Simulation summary

Compound & Symmetry & Case & Method & Remark & Result \\
\hline
Pd$_2$LuSi$_2$ & I4/mmm & at the r2SCAN equilibrium geometry & HSE06 + Boltzmann transport with a constant relaxation time & the same calculation in r2SCAN missed its lab check on Hall coefficients for a constant mean free path & weak-field ordinary Hall coefficient at 295 K with the magnetic field along the a axis 0.604 ×10⁻¹⁰ m³/C; low-field ordinary Hall coeff. (295 K, B ∥ c, n-type negative) -0.830 ×10⁻¹⁰ m³/C; low-field ordinary Hall constant at 295 K, averaged over field directions (positive if hole-like) 0.126 ×10⁻¹⁰ m³/C \\
a-SiO$_2$ surface terminated by 4.1 Si-CH$_3$ nm⁻² & - & reaction MoOCl4 → MoOCl3* + Cl* (opening one of the surface's Si-O bonds), 1.45 nm² supercell & rev-vdW-DF2//r2SCAN+rVV10 & not checked against measurements; may include the release of crowding strain; one patch of a glass that a learned potential made; the slab may have a lower form & E(adsorbed products) − E(separated reactants) 0.49 eV \\
amorphous silicon oxycarbide with 9% C and no H (modelled as Si42C10O64) & - & one H2O molecule, at one cell's bottleneck, in a ring of 7 Si and 7 O atoms, centred 2.28 Å from the nearest atom of the undisturbed glass, closest contact H to O 1.88 Å & r2SCAN+rVV10 & the glass is a bond-switching model; for the intact gas, which may also react with the glass & length of the jump through the saddle point 5.1 angstrom; greatest start-to-end displacement of an atom of the glass matrix in the activated hop 0.2 angstrom; activation energy for that single hop out of the shallower well (coarser computational settings) 0.45 eV; E$_{TS}$ − E(deeper site) for that single hop at coarser settings 0.93 eV \\
H_i in a-In-Zn-O (In:Zn = 2:1) & - & 168-atom cell, configuration 1, Fermi energy at the conduction band edge, ½H$_2$ reference & HSE06 (relaxed in HSE06) & a learned potential made the glass; not checked against measurements; includes a lasting rearrangement of the glass & formation energy E$_f$ at the most favorable site for OH with two neighboring trapped electrons at charge -1 -0.30 eV \\
otherwise H-covered Si(110) & - & band of the rock of SiH2 bonded to C and Si (mixed with the motion of the slab's own bonds; one mode per cell) at the reacting site before the step SiH2CH3* → SiH* + CH4(g) (at two bonded surface atoms (Si-SiH2CH3 and Si-H)), 1.3 nm² cell & r2SCAN+rVV10 & not checked against measurements; this method's intensities are noisy on Si and Ge, and weak ones by twofold or more; less sure, as it couples to atoms that were held & absolute IR intensity A per cell (E-field perpendicular to the surface) 0.0 km/mol \\
CH$_3$I(ads) on TiN(100) with N/Ti termination & - & - & r2SCAN+rVV10//rev-vdW-DF2 & the same calculation in rev-vdW-DF2 missed its lab check & binding energy to the surface (negative if bound) -0.63 eV; formation energy taking CH$_4$(g), HI(g) and H$_2$(g) as reference states 0.11 eV \\
SiBr$_3$/W(110) & - & - & r2SCAN+rVV10//rev-vdW-DF2 & the same calculation in rev-vdW-DF2 missed its lab check; some starts fell apart, so it may be short-lived & formation energy taking HBr(g), SiH$_4$(g) and H$_2$(g) as reference states -4.92 eV \\
alpha-tellurium(IV) oxide & P4$_1$2$_1$2 & point defect $\mathrm{Cl_{i}}$, using elemental reference phases for the atomic chemical potentials & r2SCAN with HSE06 band edges & a lower state may be missing; not checked against measurements & formation energy with the Fermi level at midgap 1.93 eV; energetically most favorable charge state, Fermi level halfway between VBM and CBM -1 e \\
gaseous OEt & - & name: ethoxyl radical & r2SCAN-D4//ωB97X-D3(BJ) & not checked against measurements; a structure keeps a stray imaginary mode & vertical ionization energy 10.09 eV; adiabatic ionization energy (AIE) including structural rearrangement of the cation 6.44 eV; vertical electron affinity 1.32 eV \\
germanium-I & - & point defect $\mathrm{H_{i}}$, total magnetic moment 1 μB for q = 0 and 0 μB for q = -1, metastable configuration at q = 0 & HSE06 & one charge is never the lowest (negative U); from an extrapolated curve; such values missed their lab check & relaxation energy in charge state 0, from the equilibrium geometry of charge state -1 0.10 eV; Huang–Rhys factor in charge state 0, starting from the geometry of charge state -1 7.6 \\
O interstitial in amorphous In-Ga-Zn-O (In:Ga:Zn = 1:3:6) & - & charge -1, with O bonded to Ga at 1.95 Å, Zn at 2.08 Å, In at 2.22 Å & r2SCAN & a learned potential made the glass & Bader effective charge of that O -0.97 e \\
am-HfO$_2$ with a surface OH concentration of 6.7 per nm² & - & C atom (bonded to 2 H and 2 C; level with the adsorbate-free surface's top heavy atom) of intact adsorbed BuSH, θ = 0.84 nm⁻² & HSE06 ΔSCF on r2SCAN+rVV10 geometries & its lab check passed, but had no case like this; one small patch, and a learned potential made the glass & C 1s core-level binding energy (CLBE, from the surface's pre-adsorption vacuum level, aligned to one measured peak) 289.40 eV \\
In$_6$Au$_4$K & P$\bar{6}$m2 & at the r2SCAN equilibrium geometry & r2SCAN + Boltzmann transport with a constant mean free path & not checked against measurements & orbital magnetoresistance with the field perpendicular to the current (three-axis average, field × mean free path = 100 T nm) 4.0 %; orbital magnetoresistance with the field perpendicular to the current (three-axis average, field × mean free path = 1000 T nm) 83 %; orbital Δρ/ρ (B ∥ I, three-axis average, Bℓ = 100 T nm) 1.5 %; orbital Δρ/ρ (B ∥ I, three-axis average, Bℓ = 1000 T nm) 23 % \\
short-circuited MIM structure (insulator: wurtzite AlN(0001), electrodes: CoAl(110)) & - & 8 cation layers thick, CsCl-type CoAl strained to match the film, abrupt interfaces, single domain & PBEsol on r2SCAN+rVV10 geometries & the same calculation in r2SCAN+rVV10 missed its lab check; includes any change in the interface's bonding & electron barrier with polarization pointing away from the electrode minus that with it pointing toward the electrode -0.47 eV \\
bare Si(001)-2×1 surface & - & reaction H2O(g) → OH* + H* (dissociative adsorption; OH goes to the Si atom and H to the Ge atom) at neighbouring atoms of two dimers in one row (bare Si and bare Ge), 2.36 nm² surface cell & HSE06-D3(BJ)//r2SCAN+rVV10 & r2SCAN+rVV10 missed its lab check on barriers; the path was followed in a higher electronic state & saddle-point energy relative to the separated reactants -0.25 eV; ΔE‡_rev 1.69 eV \\
neutral Ca atom interacting with a neutral Zn atom in vacuum & - & most stable electronic state found, E = 0 for the dissociated atoms & scalar-relativistic ωB97M-V & not checked against measurements & interatomic potential at 3 Å 0.200 eV; interatomic potential at 3.25 Å 0.048 eV \\
gaseous BH(NMe2)2 & - & name: bis(dimethylamino)borane & r2SCAN-D4//ωB97X-D3(BJ) & not checked against measurements & AIE 7.26 eV \\
P_Ni at the (110) twin boundary of MnP-type NiSi & - & A = 0.68 nm² per solute & r2SCAN & not checked against measurements; the fracture surfaces are metastable & solute-induced change in the work of separation per solute atom in the Rice-Wang model, lowest-energy site on either fracture surface (negative = embrittling) -2.97 eV; Δ(2γ_int), solute at its most stable site on either fracture surface -0.70 J/m²; energy to transfer the solute from a substitutional site in bulk NiSi to its most stable site on either fracture surface -3.57 eV \\
adatom of H on free-standing puckered monolayer SnSe & - & - & r2SCAN+rVV10 & not checked against measurements & zero-charge defect formation energy, H$_2$ gas reservoir 1.17 eV \\
amorphous indium gallium oxide with an atomic In:Ga ratio of 2:1 & - & In atom (neighbours O at 2.12, 2.12, 2.16, 2.24, 2.27 and 2.38 Å; nearest metal In at 3.18 Å; 6.56 Å from the defect) at an O vacancy holding one H (charge 0; as H on metal; the missing O was bonded to 2 In and 1 Ga; nearest metals Ga at 1.9 Å, In at 2.2 Å, In at 2.3 Å, In at 3.4 Å and In at 3.5 Å) & HSE06 on r2SCAN geometries & not checked against measurements; a learned potential made the glass; this method's Ga and In couplings were 30 to 70% too small in two measured radicals; the isotropic part lacks core polarization; this form is never the stable one in HSE06 & isotropic hyperfine constant A$_{iso}$ of ¹¹⁵In 64.4 MHz; smallest-magnitude principal value of the ¹¹⁵In hyperfine tensor 62.5 MHz; intermediate-magnitude principal value of the ¹¹⁵In hyperfine tensor 62.6 MHz; largest-magnitude eigenvalue of the In-115 hyperfine matrix 68.1 MHz \\
single Rh atom adsorbed on Rh(211) with 7.5 preadsorbed O atoms per nm² & - & surface cell area 1.07 nm² & r2SCAN+rVV10//rev-vdW-DF2 & the same calculation in rev-vdW-DF2 missed its lab check on clean surfaces; the slab's lower magnetic state isn't used & formation energy relative to the Rh bulk phase 0.66 eV; change in E$_{ads}$ with respect to the pristine surface (positive = less strongly bound) 0.26 eV \\
NiAl & Pm-3m & Ag on Ni's site & PBEsol & not checked against measurements & formation energy above that of the most favorable Ag site, at the Ni-rich extreme where the formation energy of a native defect falls to zero 1.06 eV; formation energy above that of the most favorable Ag site, at the Al-rich extreme where the formation energy of a native defect falls to zero 0.00 eV; formation energy relative to the most stable Ag site, at the midpoint of the chemical potential range 0.07 eV \\
clean Cu(100) & - & N atom (in C2H6N; bonded to 2 C, and to 2 Cu of the surface) of the adsorbed product of the step SiMe3(NMe2) → SiMe3* + NMe2*, θ = 0.99 nm⁻² & PBEsol ΔSCF on r2SCAN+rVV10 geometries & not checked against measurements; the product may have lower forms & N 1s core-electron binding energy shift (ΔCEBE) from N with 2 C and one Si as bonded neighbours in an isolated DMATMS molecule, adsorbate-free work function added -1.26 eV \\
gas-phase dissociative electron attachment e⁻ + Si(OH)3(OMe) → Si(OH)3⁻ + OCH3 & - & - & CCSD(T)//ωB97X-D3(BJ) & not checked against measurements & minimum energy thermochemically required for the reaction at 0 K 4.05 eV \\
clean Co(0001) & - & Cl atom (in Cl2MoO; bonded to Mo, and to Co of the surface) of reacted MoOCl4 (split into Cl2MoO (on Co) and 2 × Cl (on Co)), θ = 1.19 nm⁻² & r2SCAN on r2SCAN+rVV10 geometries & other products may be lower & atoms-in-molecules (AIM) charge on Cl in the ground state -0.52 e; Bader charge on Cl in the core-hole state, including the charge of the hole -0.02 e; adsorbate's uptake of Bader electrons in response to core ionisation (overstates the charge transfer) 0.78 \\
reaction Ir(EtCp)(chd)* → Ir(cyclo[C(CHCH3)CHCHCHCH])(chd)* + H* on Ir(211) & - & chd: 1,3-cyclohexadiene & harmonic transition-state theory on rev-vdW-DF2 & this method missed its lab check on barriers; the saddle is mainly another motion than the bond's breaking & lg(k$_{fwd}$/s⁻¹) at 200 °C 9.4; lg(k$_{fwd}$/s⁻¹) at 300 °C 9.9; lg(k$_{fwd}$/s⁻¹) at 400 °C 10.2; log10 of the reverse rate constant in s⁻¹ at 300 °C, per site at unit coverages -1.4; log10 γ at 300 °C, γ = reaction probability per gas-surface collision 0.0 \\
C dangling bond with three Si neighbors and an added H atom near the polar 4H-SiC/SiO$_2$ interface in model 3 & - & depth 0.9 Å in the 4H-SiC, SiO$_2$ on C-face (000$\bar{1}$), interface 2 & HSE06 & one site in one model; a lower structure may be missing; this method missed its lab check & binding energy (positive if bound) relative to interstitial H 5.0 Å into the 4H-SiC (Fermi level at the VBM of 4H-SiC) 2.57 eV; binding energy (positive if bound) relative to interstitial H 5.0 Å into the 4H-SiC (Fermi level at mid-gap of 4H-SiC) 4.13 eV; binding energy (positive if bound) relative to interstitial H 5.0 Å into the 4H-SiC (Fermi level at the CBM of 4H-SiC) 1.99 eV \\
amorphous indium zinc oxide with an atomic In:Zn ratio of 1:1 & - & O atom (bonded to 3 In; 2.72 Å from the defect) at an O vacancy holding one H (charge +1; as H on metal; the missing O was bonded to 4 In; nearest metals In at 2.1 Å, In at 2.2 Å, In at 2.8 Å, Zn at 3.2 Å and In at 3.2 Å) & r2SCAN & not checked against measurements; a learned potential made the glass; includes a lasting rearrangement of the glass; without the cell's charged background, about 0.2 eV higher per unit of positive charge; with the core hole its sign may differ & initial-state chemical shift of the O 1s binding energy from its mean in the defect-free film -0.46 eV; initial-state ΔBE(O 1s) vs. the same atom without the defect -0.21 eV \\
neutral N atom interacting with a neutral Sb atom in vacuum & - & interaction energy as a fraction of the bare internuclear repulsion, lowest state identified & scalar-relativistic r2SCAN & not checked against measurements & V(r)/[Z₁Z₂e²/(4πε₀r)] at a separation of 1 Å 0.0123; V(r)/[Z₁Z₂e²/(4πε₀r)] at a separation of 1.1 Å 0.00825; V(r)/[Z₁Z₂e²/(4πε₀r)] at a separation of 1.2 Å 0.00510; V(r)/[Z₁Z₂e²/(4πε₀r)] at a separation of 1.3 Å 0.00279; V(r)/[Z₁Z₂e²/(4πε₀r)] at a separation of 1.4 Å 0.00117; V(r)/[Z₁Z₂e²/(4πε₀r)] at a separation of 1.5 Å 9.01e-05 \\
RhSi (rhodium monosilicide) & Pnma & point defect $\mathrm{H_{i}}$, another low-energy site, H with 2 Rh and 2 Si neighbors, 1.55 Å from the nearest ideal Rh lattice position & r2SCAN+rVV10 on rescaled r2SCAN geometries & not checked against measurements & ΔE without ZPE vs. the lowest-energy r2SCAN site (H next to 3 Rh and 3 Si) 0.10 eV \\
amorphous gallium zinc oxide with an atomic Ga:Zn ratio of 1:5 & - & O atom (neighbours Ga at 1.86 Å (which has 3 O), Zn at 2.01 Å (4 O), Zn at 2.04 Å (4 O), Zn at 2.05 Å (4 O); 2.9 Å from the defect) at an O vacancy (charge +1; the missing O was bonded to 2 Ga and 1 Zn; nearest metals Ga at 1.6 Å, Zn at 2.0 Å, Ga at 2.9 Å, Zn at 3.0 Å and Ga at 3.4 Å) & LAK on r2SCAN geometries & not checked against measurements; a learned potential made the glass; this form is never the stable one in HSE06 & ¹⁷O isotropic hfcc -53.8 MHz; smallest-magnitude principal value of the ¹⁷O hyperfine tensor -42.1 MHz; principal ¹⁷O HFCC (middle in magnitude) -42.4 MHz; ¹⁷O hyperfine principal value (largest in magnitude) -76.8 MHz \\
interstitial O in amorphous In2O3 & - & at a site where it rests at charge 0 as a peroxide ion, with O bonded to In at 2.12 Å, In at 2.20 Å, and O bonded to In at 2.17 Å, In at 2.21 Å, Fermi level at the conduction band minimum, against ½O2 & HSE06 (relaxed in HSE06) & a learned potential made the glass; not checked against measurements, and a related check on crystals missed; one site in one model & charged-state formation energy (q = 0) 0.93 eV; charged-state formation energy (q = -1) 1.07 eV; charged-state formation energy (q = -2) 0.45 eV \\